Calculated properties

When Ni (Fm-3m) is measured, the work function is 5.04 eV. At the LDA on rescaled PBEsol geometries level, the (331) Ni surface [Fm-3m, no. 225] (unreconstructed, vicinal to (111)) (remark: not checked against measurements) shows a work function Φ of 5.06 eV.

At the r²SCAN+rVV10 level, an anatase TiO₂ supercell of 16 formula units with 2 In and 1 W substituting for Ti (lowest arrangement found, stress-free, space group C2) (remark: not checked against measurements) shows a fractional contribution of oxygen to the valence band edge of 0.96 and a normalized projection of the CBM onto Ti atoms of 0.98.

At the PBEsol on HSE06 geometries level, interstitial Zn in zinc-blende SiGe [F-43m] (an ordered alloy, charge +1, spin 1/2, about Td symmetry, nucleus: Si with 4 Ge at 2.40 Å, 7.22 Å from the atom with the most spin, mean of 4 alike) (remark: another electronic state than HSE06's; not a gapped ground state in this method; the isotropic part lacks core polarization) shows an A_iso(²⁹Si) of 0.12 MHz and a ²⁹Si dipolar hyperfine coupling T (A∥ = a_iso + 2T) of 0.03 MHz.

At the r²SCAN on r²SCAN+rVV10 geometries level, a C atom (bonded to 2 H, N and C; one of 4 alike) of intact adsorbed Hf(NEtMe)4 on a-Al₂O₃ with OH coverage of 7.2 nm⁻² (coverage 0.45 per nm²) (remark: one small patch, and a learned potential made the glass; the surface is metastable, as it has a lower form; at best metastable, as a reacted form is lower) shows an initial-state Bader charge of C (no core hole) of 0.29 e, a q_Bader(C) with the core hole (hole charge included) of -0.80 e, an extra electrons in the adsorbate's Bader volumes with the core hole relative to the ground state (overestimate of charge transfer) of 0.09 and a range of initial-state C 1s core-level shifts among like atoms (max − min) of 0.44 eV.

At the G0W0@ωB97X-D3(BJ)//ωB97X-D3(BJ) level, gaseous As(tBu) (name: (tert-butyl)arsenic) (remark: not checked against measurements) shows an electron binding energy of occupied level 13, numbered downward from the highest with degenerate levels taken together of 19.8 eV, an electron binding energy of occupied level 14, numbered downward from the highest with degenerate levels taken together of 22.5 eV and an electron binding energy of occupied level 15, numbered downward from the highest with degenerate levels taken together of 25.5 eV.

At the rev-vdW-DF2 level, the Rh_Mo defect 3.0 Å below the Mo(100) surface (remark: this method missed its lab check on pure metals) shows a formation energy of substitutional Rh on the Mo site (referenced to the elemental solids) of 0.60 eV and an E_seg (vs. equivalent site 4.6 Å deep, negative when this site is preferred) of 0.26 eV.

According to hybrid DFT (HSE06), the (O_As + Be_Ga) complex in ZB GaAs (charge -1, spin 1/2, about Cs symmetry, nucleus: As with 4 Ga at 2.46 Å, 6.21 Å from the atom with the most spin, mean of 2 alike) (remark: this charge is never the stable one; the isotropic part lacks core polarization; in a test radical the isotropic part was over 25% off the all-electron value) has a smallest-magnitude principal value of the ⁷⁵As hyperfine tensor of 52.0 MHz, an intermediate-magnitude principal value of the ⁷⁵As hyperfine tensor of 53.3 MHz and a largest-magnitude principal value of the ⁷⁵As hyperfine tensor of 68.5 MHz.

At the PBE0-D3(BJ) on r²SCAN+rVV10 geometries level, the reaction La-O + H2 → La-H + H-O of one molecule with one La-O bond in amorphous La2Si2O7 (at one 2.53 Å bond picked as typical, with the attacked La bonded to 8 O, and the leaving O to 4 La at angles of 93°, 103° and 111° to the bond) (remark: barely checked against measurements; a learned potential made the glass; other bonds change too; probably about 0.2 eV too low, to judge by coupled cluster on molecules; the search is unsure in glasses with a metal; counted from a lower form of the glass) shows a transition-state energy relative to the gas-phase molecule and pristine glass of 2.02 eV.

At the DFT (r2SCAN) level, MgZnO2 (Pmc21) with Mo on 3.12% of the Zn sites (6.6×10²⁰ cm⁻³) (ordered alloy, periodic array of neutral dopants, at the undoped r2SCAN lattice, lowest competing form, site symmetry 1) (remark: not checked against measurements) shows an energy relative to the favoured configuration with site symmetry 1 of 0.18 eV, a mean nearest-neighbour distance of molybdenum of 2.111 Å, a shortest bond length around Mo of 2.006 Å, a longest Mo nearest-neighbor bond length of 2.292 Å, a displacement of the Mo atom from its ideal lattice site of 0.35 Å and a net magnetisation per impurity atom of 3.9 μB.

At the r²SCAN on r²SCAN+rVV10 geometries level, a surface O atom (bonded to 2 Ta, and to Zr of the adsorbate; 2.6 Å below the adsorbate-free surface's top heavy atom) beside the adsorbed product of the step O-Zr(NMe2)3* + H2O → O-Zr(NMe2)2(OH)* + HNMe2 (earlier: Zr(NMe2)4 binds at O-H and loses NMe2 as HNMe2) on a-Ta₂O₅ with OH coverage of 4.7 nm⁻² (coverage 0.79 per nm²) (remark: one small patch, and a learned potential made the glass; the surface is metastable, as it has a lower form; one NMe2 had taken a further hydrogen beforehand, which the equation doesn't show; the product may have lower forms) shows an initial-state Bader charge of O (no core hole) of -1.22 e and a q_Bader(O) with the core hole (hole charge included) of -0.74 e.

According to r²SCAN+rVV10//rev-vdW-DF2, the dissociation of Ni(CH₃N(CH₃)CH₂C(CH₃)O)* into Ni* and CH₃N(CH₃)CH₂C(CH₃)O* on Al-terminated Ni₂Al₃(10-11) (remark: the same calculation in rev-vdW-DF2 missed its lab check; the saddle has no imaginary mode on a rigid slab; an earlier saddle may be higher) has an E_a from the adsorbed reactant of 0.85 eV.

According to r²SCAN-D4/SMD//B3LYP-D4, the aqueous cleavage of the Si-Ge bond of Si(OH)2F-GeH3 (a cluster model of SiGe) by HF2⁻ (3 further explicit waters, etchant at 1 mol/L, associative path) (remark: this method missed its lab check; the change with temperature is unreliable; ωB97M-V's barriers for Ge and SiGe are far above those from measured etch rates) has a common logarithm of the transition-state theory (TST) rate per bond per second in 1 molar etchant at 80 °C of 6.1.